DFT results

Task: estimate the PBEsol result for a neutral H interstitial defect in Ti5B2Se (I4/mcm) (32-atom host supercell).
Answer: near-Fermi-level density of states (DOS, window half-width ≈ 0.4 eV) 0.964 states/eV per atom

Task: estimate the HSE06+D3(BJ) result for a neutral S interstitial in VSnS3Te (P3m1) (24-atom cell).
Answer: near-Fermi-level density of states (DOS, window half-width ≈ 0.4 eV) 0.109 states/eV per atom, spin polarization P close to the Fermi level -18.77 %, total magnetization of the cell 7.917 μB and largest atomic spin magnetic moment 2.006 μB

Q: What does HSE06 give for Y2Pd5Ag (I4/mmm)?
A: The near-Fermi-level density of states (DOS, window half-width ≈ 0.4 eV) is 0.138 states/eV per atom.

Task: estimate the PBEsol result for Cu substituting for Ti in B2 TiRu (Pm-3m) (12.5% Cu).
Answer: near-Fermi-level density of states (DOS, window half-width ≈ 0.4 eV) 0.599 states/eV per atom

Task: estimate the OFR2 result for Ti3GaCN (P-3m1).
Answer: near-Fermi-level density of states (DOS, window half-width ≈ 0.4 eV) 0.407 states/eV per atom

Q: What does r²SCAN give for Al substituting for Ge in IrRhGe4 (Fddd) (1 in 16)?
A: The near-Fermi-level density of states (DOS, window half-width ≈ 0.4 eV) is 0.402 states/eV per atom.

Task: estimate the r2SCAN+D3(BJ) result for In on the Mg site (site 3 of 3) in Mg5Pd4Sn (P4/mmm) (sublattice concentration 1/20).
Answer: near-Fermi-level density of states (DOS, window half-width ≈ 0.4 eV) 0.305 states/eV per atom

Q: What does r2SCAN+SOC give for As on the Sn site (site 2 of 8) in Sn8Ge3Si5 (Pm) (sublattice concentration 1/16)?
A: The near-Fermi-level density of states (DOS, window half-width ≈ 0.4 eV) is 0.161 states/eV per atom.

Task: estimate the PBEsol result for Ti2MnFePt2Al2 (P-4m2).
Answer: near-Fermi-level density of states (DOS, window half-width ≈ 0.4 eV) 0.420 states/eV per atom, spin polarization P close to the Fermi level 26.85 % and largest atomic spin magnetic moment 1.238 μB

Task: estimate the MS-B86bl result for W on the Al site in B2 ruthenium aluminide (Pm-3m) (sublattice concentration 1/16).
Answer: near-Fermi-level density of states (DOS, window half-width ≈ 0.4 eV) 0.689 states/eV per atom

Q: What does HSE06 give for Sc4SbTeSeS (P2/m)?
A: The near-Fermi-level density of states (DOS, window half-width ≈ 0.4 eV) is 0.367 states/eV per atom, the polycrystalline shear modulus in the Voigt-Reuss-Hill approximation is 50.34 GPa, the Hill Young's modulus EH is 125.4 GPa, the highest zone-center phonon frequency of the computed cell is 324.4 cm⁻¹, the ΔH_mix relative to Sc4SbTeSe2 (P2/m) and Sc4SbTeS2 (P2/m) is -9.343 meV per atom and the Voigt-Reuss-Hill Poisson ratio ν_VRH is 0.245.

Q: What does PBEsol give for Li on the Ni site (site 1 of 2) in TiCoNi6 (P4/mmm) (sublattice concentration 1/24)?
A: The near-Fermi-level density of states (DOS, window half-width ≈ 0.4 eV) is 1.063 states/eV per atom, the spin polarization P close to the Fermi level is -55.82 %, the total magnetization of the cell is 13.97 μB and the largest atomic spin magnetic moment is 1.883 μB.

Task: estimate the PBEsol result for Pd7PtGe4Si4 (Cm) (close pair).
Answer: near-Fermi-level density of states (DOS, window half-width ≈ 0.4 eV) 0.265 states/eV per atom and pair interaction energy (negative = attractive) -0.063 eV

Q: What does vdW-DF-cx give for a neutral Co vacancy (next to 4 Al, 4 Co, 3 Ni and 1 Pt) in Co4PtNiAl2 (C2/m) (32-atom host supercell)?
A: The near-Fermi-level density of states (DOS, window half-width ≈ 0.4 eV) is 1.138 states/eV per atom, the spin polarization P close to the Fermi level is -48.86 %, the total magnetization of the cell is 20.14 μB and the largest atomic spin magnetic moment is 1.324 μB.

Task: estimate the r²SCAN result for Cu on the Co site in Co2ZnGe (P4/mmm) (sublattice concentration 1/16) (remark: doubtful: the cells may be in different spin or electronic states, so their differences needn't come from the stated change).
Answer: near-Fermi-level density of states (DOS, window half-width ≈ 0.4 eV) 0.466 states/eV per atom

Q: What does r2SCAN+rVV10+SOC give for K on the La site in La2Fe2Al2C (C2/m) (sublattice concentration 1/8)?
A: The near-Fermi-level density of states (DOS, window half-width ≈ 0.4 eV) is 0.705 states/eV per atom.